DFT results

HISS gives a neutral Rh vacancy (site 1 of 3) in CaY2Rh9 [C2/m] (36-atom cell) a mean density of states in a window of roughly ±0.4 eV centred on EF of 0.551 states/eV per atom.
DFT-LDA predicts that a S(Se) center in 2H-NbSe2 [P63/mmc] (1 in 16) (remark: doubtful: the cells may differ in a second way, such as a distortion that only some of them made, so their differences needn't come from the stated change) has a mean density of states in a window of roughly ±0.4 eV centred on EF of 0.691 states/eV per atom.
DFT (r2SCAN) predicts that NbCrPt6 [P4/mmm] has a mean density of states in a window of roughly ±0.4 eV centred on EF of 0.687 states/eV per atom, a spin polarisation in the vicinity of the Fermi level of 45.35 % and a largest on-site spin moment of 3.563 Bohr magnetons.
r²SCAN+rVV10 predicts that an As(Ti) center in AlB2-type TiB2 (1 in 8) has a mean density of states in a window of roughly ±0.4 eV centred on EF of 0.154 states/eV per atom.
PBEsol+D3(BJ) gives Sn4Sb3Te [Cmmm] a mean density of states in a window of roughly ±0.4 eV centred on EF of 0.498 states/eV per atom.
r²SCAN+SOC predicts that P substituting for N (site 2 of 5) in Zr5Ti3N8 [P4/mmm] (12.5% P) has a mean density of states in a window of roughly ±0.4 eV centred on EF of 0.413 states/eV per atom.
HLE17 predicts that a Zr(Ti) center (site 2 of 3) in Ti7VC4 [R3m] (14.3% Zr) has a mean density of states in a window of roughly ±0.4 eV centred on EF of 0.788 states/eV per atom.
DFT (PBEsol) predicts that a V(Al) (q = 0) center (next to 6 Al, 3 Co and 3 Ni) in Co2NiAl3 [P3m1] (54-atom cell) has a mean density of states in a window of roughly ±0.4 eV centred on EF of 0.714 states/eV per atom, a spin polarisation in the vicinity of the Fermi level of -35.59 %, a M_tot per cell of 22.27 Bohr magnetons and a largest on-site spin moment of 1.524 Bohr magnetons.
hybrid DFT (HSE06) predicts that a V(Rh) (q = 0) center (next to 12 Rh) in Rh7Al [Fm-3m] (32-atom cell) has a mean density of states in a window of roughly ±0.4 eV centred on EF of 0.641 states/eV per atom.
HISS predicts that Ta4RhCo [P4/mcc] has a mean density of states in a window of roughly ±0.4 eV centred on EF of 0.595 states/eV per atom.
HSEsol gives Ti6MnP2 [P31m] (remark: doubtful: the cell's symmetry or starting geometry may have kept it from a lower structure) a mean density of states in a window of roughly ±0.4 eV centred on EF of 0.707 states/eV per atom.
optB88-vdW predicts that a V(La) (q = 0) center (next to 1 In and 5 Te) in La5InTe4 [I4/m] (30-atom cell) has a mean density of states in a window of roughly ±0.4 eV centred on EF of 0.484 states/eV per atom.
hybrid DFT (HSE06) predicts that Se substituting for P in YPt3P [Pm] (1 in 6) has a mean density of states in a window of roughly ±0.4 eV centred on EF of 0.379 states/eV per atom.
DFT (PBEsol) gives La4Y4Sn3GeO2 [Amm2] a mean density of states in a window of roughly ±0.4 eV centred on EF of 0.786 states/eV per atom and an energy relative to the composition-weighted average of La2Y2Sn2O and La2Y2Ge2O in their I4/mmm forms of 6.158 meV atom⁻¹.
HSEsol gives Ba2SrTaO6 [P21/c] a mean density of states in a window of roughly ±0.4 eV centred on EF of 0.577 states/eV per atom.
DFT (r2SCAN) gives an Al(Ga) center (site 2 of 3) in Sr2Au3Ga4Sb [C222] (1 in 12) a mean density of states in a window of roughly ±0.4 eV centred on EF of 0.355 states/eV per atom.
HISS predicts that Mg2Pd9Au [P4/mmm] has a mean density of states in a window of roughly ±0.4 eV centred on EF of 0.589 states/eV per atom.
DFT (PBEsol) predicts that NbWMo2 [P4/mmm] has a mean density of states in a window of roughly ±0.4 eV centred on EF of 0.500 states/eV per atom.
DFT (PBEsol) predicts that Zn substituting for Co (site 4 of 4) in Co2AgCu2 [P3m1] (25% Zn) has a mean density of states in a window of roughly ±0.4 eV centred on EF of 0.591 states/eV per atom, a spin polarisation in the vicinity of the Fermi level of -39.08 %, a M_tot per cell of 4.697 Bohr magnetons and a largest on-site spin moment of 1.644 Bohr magnetons.
hybrid DFT (HSE06) gives Sr4Pd3Au5Sn2Ge6 [Fmm2] a mean density of states in a window of roughly ±0.4 eV centred on EF of 0.387 states/eV per atom.
rev-vdW-DF2 gives GeS [Imma] a mean density of states in a window of roughly ±0.4 eV centred on EF of 0.092 states/eV per atom.
vdW-DF-cx gives a Cd(Pt) center in CuAu-type NiPt (12.5% Cd) a mean density of states in a window of roughly ±0.4 eV centred on EF of 1.530 states/eV per atom.
hybrid DFT (HSE06) gives Zr3Ni4Si2 [P31m] a mean density of states in a window of roughly ±0.4 eV centred on EF of 0.550 states/eV per atom.
DFT (PBEsol) predicts that Al substituting for Cr in rock-salt CrN [Fm-3m] (1 in 16) (remark: not the ground state) has a mean density of states in a window of roughly ±0.4 eV centred on EF of 0.929 states/eV per atom, a spin polarisation in the vicinity of the Fermi level of 50.00 %, a M_tot per cell of 28.6 Bohr magnetons and a largest on-site spin moment of 1.783 Bohr magnetons.
DFT (PBEsol) predicts that a La(Sr) center in SrCuBi [P4/nmm] (1 in 8) has a mean density of states in a window of roughly ±0.4 eV centred on EF of 0.235 states/eV per atom.
hybrid DFT (HSE06) gives Ga substituting for Si (10-fold site) in Y5Si3 [Fmmm] (1 in 12) a mean density of states in a window of roughly ±0.4 eV centred on EF of 0.766 states/eV per atom.
hybrid DFT (HSE06) gives a Cd(Ga) center in LaAuGa2Al4 [P4/mmm] (1 in 8) a mean density of states in a window of roughly ±0.4 eV centred on EF of 0.201 states/eV per atom.
r²SCAN+rVV10 predicts that a V(Mo) (q = 0) center in MoCo5 [R-3c] (36-atom cell) has a mean density of states in a window of roughly ±0.4 eV centred on EF of 0.980 states/eV per atom, a spin polarisation in the vicinity of the Fermi level of -48.27 %, a M_tot per cell of 46.12 Bohr magnetons and a largest on-site spin moment of 1.951 Bohr magnetons.
DFT (r2SCAN) predicts that an O(N) center (site 1 of 2) in Hf2ZrN2 [R3m] (1 in 14) has a mean density of states in a window of roughly ±0.4 eV centred on EF of 0.541 states/eV per atom.
HSE03 gives Nb substituting for Ta in Ti6TaSiC4 [P-6m2] (1 in 4) a mean density of states in a window of roughly ±0.4 eV centred on EF of 0.387 states/eV per atom.
r²SCAN+rVV10 predicts that a H(N) center (site 1 of 7) in Zr3Ti3NbN7 [Cm] (1 in 21) has a mean density of states in a window of roughly ±0.4 eV centred on EF of 0.384 states/eV per atom.
DFT (PBEsol) predicts that As substituting for Sb in Sc4CuC2Sb [P-6m2] (1 in 4) has a mean density of states in a window of roughly ±0.4 eV centred on EF of 0.505 states/eV per atom.